Computed values

Co1 Ir1 Sc2 [P4/mmm] (P4/mmm atomic arrangement with 67% mixed pairs) was studied in r²SCAN, where its electronic DOS in a window of about ±0.4 eV centered on the Fermi energy equals 0.349 states/eV per atom, its DOS spin polarization near E_F equals 11.37 % and its largest atomic spin magnetic moment equals 1.183 Bohr magnetons.

Within PBEsol+DMFT, Nd2MnIr2 [C2/m] (on the lattice of La2MnIr2) is found to have a max. long-lived d moment (PM state) of 3.643 Bohr magnetons and a largest equal-time local magnetic moment of any d shell of 3.788 Bohr magnetons.

Cl3 Ni1 [R-3] was studied in rev-vdW-DF2, where its bulk modulus K equals 24 GPa.

BaAu2HfTe4 [I222] was studied in GGA-PBEsol, where its directional harmonic mean hole mass ⟨1/m_h*⟩⁻¹ equals 0.324 m_0.